{"compound": "Si0.5Ge0.5(100), with OH on each dimer's Si and H on its Ge, on alternate sides of the row", "system": "etch step (*Ge)2(*GeH)Si(OH) + H2O(g) + H2O(g) → (*Ge)2Si(OH)2 + *GeH2 + H2O(g) (H2O breaking the Si-Ge dimer bond, with a second H2O as the proton's relay), at the Si that starts bonded to O at 1.66, Ge at 2.39, Ge at 2.39 and Ge at 2.46 Å, whose 2.46 Å bond breaks, 1.22 nm² cell", "method": "r2SCAN+rVV10", "remark": "one random arrangement of the alloy; so low a frequency is only rough", "lower bound on the transition state's imaginary frequency [cm-1]": 116}
{"compound": "otherwise bare GaP(110) surface", "system": "reaction Ga(CH3)2* → GaCH3* + CH3* (decomposition of an adsorbed fragment; the group's CH3 moves to a surface Ga atom that is bonded to its site, and its Ga atom bonds to a surface Ga atom that is bonded to its site) at two bonded surface atoms (Ga-CH3 and P-Ga(CH3)2), A_cell = 1.25 nm²", "method": "r2SCAN+rVV10", "remark": "so low a frequency is only rough", "lower bound on the transition state's imaginary frequency [cm-1]": 106}
{"compound": "amorphous SiO2 with 4.1 OH per nm²", "system": "reaction O-H* + O-Sn(iPr)(NMe2)2* → (O)2Sn(iPr)(NMe2)* + HNMe2 (later ligand exchange; following O-H* + Sn(iPr)(NMe2)3 → O-Sn(iPr)(NMe2)2* + HNMe2; the grafted Sn is bonded to one O of the surface), 1.45 nm² cell", "method": "r2SCAN+rVV10", "remark": "one patch of a glass that a learned potential made; so low a frequency is only rough", "lower bound on the transition state's imaginary frequency [cm-1]": 42}
{"compound": "bare TiO2(101) in the anatase structure", "system": "reaction AlMe2(OiPr) → AlMe(OiPr)* + Me* (dissociative adsorption), A_cell = 1.16 nm²", "method": "r2SCAN+rVV10", "remark": "so low a frequency is only rough", "lower bound on the transition state's imaginary frequency [cm-1]": 76}